Calculated properties

r2SCAN gives InKTe2 (#140) a theoretical least direct gap of 1.57 eV.
r²SCANh predicts that chalcopyrite CuBSe2 has a theoretical least direct gap of 2.30 eV, a density of 5.72 g/cm³ and an energy above competing phases of 3 meV/atom.
HSE06 predicts that AlK3Te3 (#14) has a theoretical least direct gap of 3.13 eV, a theoretical band gap with spin-orbit coupling of 2.91 eV, a density of 3.15 g/cm³ and an energy above competing phases of -51 meV/atom.
HSE06 gives Sn4Ca3SrO12 (#6) a theoretical least direct gap of 4.10 eV and a theoretical band gap with spin-orbit coupling of 3.98 eV.